Calculated properties

ScAl7N8 (Cm), Be on Al's site, an ordered alloy, on the 2a site with 4 N neighbours at a mean 1.91 Å
functional: r²SCAN with HSE06 band edges + a polaron self-interaction correction
remark: this method missed its lab check on levels
E_ZPL (electron capture, initial charge 0): 3.73 eV
Franck–Condon shift for electron capture at charge 0: 0.77 eV
mean energy of the phonons coupled to electron capture by a center of charge 0: 71 meV
Huang–Rhys factor (lower bound) for electron capture in the 0 charge state: 10.7
classical electron capture barrier for charge state 0: 2.88 eV
emission bandwidth at 300 K for electron capture by a center of charge 0: 0.59 eV

amorphous Si2N2O network, one H2 molecule, at the saddle point of the bottleneck found in one amorphous cell, encircled by 7 Si, 5 N and 2 O atoms, centered 1.96 Å from the closest unperturbed network atom, H and O making the closest contact at 1.99 Å
functional: r²SCAN+rVV10
remark: a learned potential made the glass
highest harmonic frequency of the guest (host atoms fixed): 4190 cm-1
2nd highest harmonic vibrational wavenumber of the guest in the rigid glass: 1020 cm-1
3rd highest harmonic vibrational wavenumber of the guest in the rigid glass: 900 cm-1
harmonic vibrational frequency of the guest's 4th highest mode with the glass atoms frozen: 780 cm-1
harmonic vibrational frequency of the guest's 5th highest mode with the glass atoms frozen: 470 cm-1

the reaction CCCHCHCCC* → CCHCHCC* + C2* on Mo(110)
functional: harmonic transition-state theory on rev-vdW-DF2
remark: this method missed its lab check on barriers; the saddle has no imaginary mode on a rigid slab
log10 of the forward rate constant in s⁻¹ at 200 °C: 2.3
log10 of the forward rate constant in s⁻¹ at 300 °C: 4.2
log10 of the forward rate constant in s⁻¹ at 400 °C: 5.5
log10 of the site-normalized backward rate constant in s⁻¹ at unit coverages, 300 °C: -0.7

a-Al2O3 with a surface OH coverage of 7.2 per nm², reaction O-H* + AlMe3 → O-AlMe2* + CH4 (AlMe3 = trimethylaluminium) at a full inhibitor layer of aniline (bound by aniline + OH* → C6H6N* + H2O; 4.5 per nm²), less one molecule per cell,, 1.11 nm² periodic slab, gas held at 10 Pa
functional: transition-state theory on HSE06-D3(BJ)//r²SCAN+rVV10
remark: not checked against measurements; one patch of a glass that a learned potential made; the slab has a lower form; with estimated vibrations
log k (base 10, k in s⁻¹) for the surface reaction from the adsorbed state at 250 °C: -0.7

amorphous form of Ga2O3, Ga atom (neighbours O at 1.84, 1.92 and 1.97 Å; H at 1.52 Å; nearest metal Ga at 2.89 Å; 1.52 Å from the defect) at interstitial H (charge -1; as H on metal; nearest metals Ga at 1.5 Å, Ga at 2.3 Å, Ga at 3.0 Å, Ga at 3.4 Å and Ga at 3.5 Å)
functional: HSE06 ΔSCF on r²SCAN geometries
remark: not checked against measurements; a learned potential made the glass; usually not the lowest form at this charge; includes a lasting rearrangement of the glass; without the cell's charged background, about 0.2 eV higher per unit of positive charge
core-electron binding energy shift ΔCEBE of Ga 2p from the Ga mean in the defect-free film: -0.19 eV

low quartz (silicon(IV) oxide), H interstitial paired with a Ga atom occupying a Si lattice site, charge -1, spin 1/2, about C1 symmetry, nucleus: O with 1 Si at 1.59 Å, 1 H at 1.66 Å and 1 Ga at 1.93 Å, 1.93 Å from the atom with the most spin
functional: DD-PBE0 on HSE06 geometries
remark: this charge is never the stable one; the sign means little, as η is near 1
e²qQ/h for ¹⁷O: 3.49 MHz

the aqueous cleavage of the Ge-Si bond of Ge(SiH3)(OH)2-SiH3 (a cluster model of SiGe) by F⁻, 6 further explicit waters, etchant at 1 mol/L, direct path with no adduct
functional: ωB97M-V/SMD//B3LYP-D4
remark: this method missed its lab check; ωB97M-V's barriers for Ge and SiGe are far above those from measured etch rates
ΔG‡ at 25 °C (maximum rise in G from the reactants or any prior minimum): 119.8 kJ mol⁻¹
log10 of the pseudo-first-order Eyring rate constant per bond in s⁻¹ at 25 °C and 1 mol/L etchant: -8.2
log10 k_Eyring (second order, per bond, k in L mol⁻¹ s⁻¹, dilute limit, 25 °C): -8.2

a-InGaZnO4 obtained at a quenching rate of 3 K ps⁻¹, In atom (neighbours O at 2.13, 2.13, 2.22 and 2.28 Å; H at 1.77 Å; nearest metal Zn at 3.19 Å; 1.77 Å from the defect) at an O vacancy holding one H (charge -1; as H on metal; the missing O was bonded to 1 In, 1 Ga and 2 Zn; nearest metals Ga at 1.7 Å, Zn at 1.9 Å, In at 2.4 Å, Zn at 2.5 Å and Ga at 3.5 Å)
functional: LAK ΔSCF on r²SCAN geometries
remark: not checked against measurements; a learned potential made the glass; it may ionize in a larger cell; metals trap two of the electrons, and in HSE06 such forms are almost never as stable as charge +1; without the cell's charged background, about 0.2 eV higher per unit of positive charge
core-electron binding energy shift ΔCEBE of In 3d from the In mean in the defect-free film: -0.22 eV

Si(100)-(2×1), with one OH and one H on each dimer, and every OH on the same side of the row, inhibitor layer of butanethiol (bound by BuSH + OH* → C4H9S* + H2O), 1.18 nm² cell
functional: optB88-vdW//r²SCAN+rVV10
remark: r2SCAN+rVV10 missed its lab check on layers' densities and losses; this layer may not form
reaction energy per added molecule from 0 to 0.8 per nm²: -0.30 eV
reaction energy per added molecule from 0.8 to 1.7 per nm²: -0.36 eV
reaction energy per added molecule from 1.7 to 2.5 per nm²: -0.22 eV
reaction energy per added molecule from 2.5 to 3.4 per nm²: -0.27 eV

amorphous oxide of Ga and Zn in the atomic ratio 1:5, Zn atom (bonded to 3 O; to 4 O without the defect; 3.90 Å from the defect) at an O vacancy (charge 0; the missing O was bonded to 4 Zn; nearest metals Zn at 1.5 Å, Zn at 1.6 Å, Zn at 2.3 Å, Zn at 2.4 Å and Zn at 3.6 Å)
functional: HSE06 on r²SCAN geometries
remark: such values missed their lab check; a learned potential made the glass
⁶⁷Zn C_Q: 45.9 MHz

CH3CNCH3 on the Ru/Si-terminated CsCl-type RuSi(110) surface
functional: r²SCAN+rVV10//rev-vdW-DF2
remark: the same calculation in rev-vdW-DF2 missed its lab check
energy of formation from CH4(g), NH3(g) and H2(g): 2.97 eV

non-crystalline In–Ga–Zn oxide with [In]:[Ga]:[Zn] = 1:1:2, Ga atom (bonded to 4 O; 3.75 Å from the defect) at interstitial H (charge -1; as a hydroxyl; nearest metals Zn at 2.4 Å, Zn at 2.5 Å, Zn at 2.6 Å, In at 2.8 Å and Zn at 3.1 Å)
functional: LAK on r²SCAN geometries
remark: such values missed their lab check; a learned potential made the glass; it may ionize in a larger cell; metals trap two of the electrons, and in HSE06 such forms are almost never as stable as charge +1
⁷¹Ga NMR quadrupolar coupling parameter C_Q: -17.5 MHz

gas-phase dissociation SnMe⁺ → Sn⁺ + CH3
functional: ωB97M-V//ωB97X-D3(BJ)
remark: not checked against measurements
energy change on dissociation at 0 K: 2.58 eV

gaseous Ni(allyl)2, name: bis(allyl)nickel
functional: ωB97M-V without VV10//ωB97X-D3(BJ)
remark: not checked against measurements
average static electronic dipole polarizability: 14.8 Å^3

gaseous GaEt3(NH3)
functional: PBE0-D3(BJ)
μ: 3.68 D
HOMO level: -6.26 eV
calculated HOMO-LUMO energy gap: 5.49 eV
ZPVE: 608.5 kJ mol⁻¹
S°_298: 500 J/(mol K)
calculated harmonic wavenumber of the strongest IR absorption band: 3013 cm-1

NiSi2(111) slab with one Nb atom substituted at the Ni site 0.7 Å below its Si-terminated surface
functional: BEEF-vdW on rescaled rev-vdW-DF2 geometries
remark: the same calculation in rev-vdW-DF2 missed its lab check on pure metals; reference state: a whole plane shifted sideways, so it may depend on the slab's size
segregation energy relative to the equivalent site 3.8 Å below the surface (negative if this site is favored): -0.86 eV

gaseous GaCl2(NSi2H6), name: dichloro(disilylamido)gallium
functional: CCSD(T)//ωB97X-D3(BJ)
remark: not checked against measurements
adiabatic ionisation energy: 9.53 eV
vertical electron affinity: 0.22 eV
adiabatic EA: 1.65 eV
vertical detachment energy of the anion: 3.09 eV

C substituted for Si at the (131) twin boundary in TiSi2 (C54 structure), solute density 1.37 per nm², axis labels chosen so that a < b < c
functional: GGA-PBEsol
remark: not checked against measurements
segregation energy from the same sort of site in bulk TiSi2 (negative if bound) at the most stable site: -1.38 eV

hydroxylated monoclinic ZrO2(-111), with 4.5 bridging OH per nm², reaction O-H* + HfCp2Me2 → O-Hf(C5H5)2Me* + CH4 (HfCp2Me2 = bis(cyclopentadienyl)dimethylhafnium), 1.33 nm² cell, gas at 10 Pa
functional: transition-state theory on optB88-vdW//r²SCAN+rVV10
remark: r2SCAN+rVV10 missed its lab check on sticking probabilities; includes a rearrangement of the surface
log10 of the site-normalised net rate (s⁻¹) at 150 °C, parallel reactions not considered: 4.1
log10 of the site-normalised net rate (s⁻¹) at 250 °C, parallel reactions not considered: 3.9
log10 of the site-normalised net rate (s⁻¹) at 350 °C, parallel reactions not considered: 3.2
log10 of the site-normalised net rate (s⁻¹) at 450 °C, parallel reactions not considered: 2.5

SiH2N(CH3)2 on Ni-terminated delta-Ni2Si(100) (axes b < a < c)
functional: RPBE//rev-vdW-DF2
remark: the same calculation in rev-vdW-DF2 missed its lab check
formation energy referenced to gas-phase CH4, NH3, SiH4 and H2: 0.67 eV

orthorhombic germanium(II) selenide, Zr atom occupying a Ge lattice site, growth conditions chosen to minimise the dopant's formation energy, chemical potentials of -3.82 eV (Zr) and 0 eV (Ge) referenced to the elements
functional: r²SCAN+rVV10 with HSE06 band edges
remark: not checked against measurements
charge-state +2 formation energy (EF at the VB maximum): 1.03 eV
charge-state +1 formation energy (EF at the VB maximum): 1.62 eV
formation energy ΔEf with the Fermi level at the center of the bandgap: 2.30 eV

organosilicate glass (SiCOH) with two methyl groups to three Si (modelled as Si27C18O45H54), one NH3 molecule, at one cell's lowest site, centred 2.11 Å from the nearest atom of the undisturbed glass, closest contact H to H 2.22 Å, at rest
functional: r²SCAN+rVV10
remark: the glass is a bond-switching model
harmonic vibrational frequency of the guest's 7th highest mode with the glass atoms frozen: 230 cm-1
harmonic vibrational frequency of the guest's 8th highest mode with the glass atoms frozen: 210 cm-1
harmonic vibrational frequency of the guest's 9th highest mode with the glass atoms frozen: 170 cm-1
harmonic vibrational frequency of the guest's 10th highest mode with the glass atoms frozen: 140 cm-1
harmonic vibrational frequency of the guest's 11th highest mode with the glass atoms frozen: 120 cm-1

bond-breaking step that turns adsorbed CH3CHCH2 into adsorbed CH2CHCH2 plus hydrogen adatom on Al/Ni-terminated NiAl(110)
functional: RPBE//rev-vdW-DF2
remark: not checked against measurements
reaction energy at infinite separation of the adsorbed species: 0.37 eV

two-atom system of uncharged S and I in free space, b = 0 trajectory on the lowest electronic state found, as a function of relative translational energy
functional: scalar-relativistic LDA
remark: not checked against measurements
apsis of the collision at 1000 eV: 0.581 Å
apsis of the collision at 3000 eV: 0.3905 Å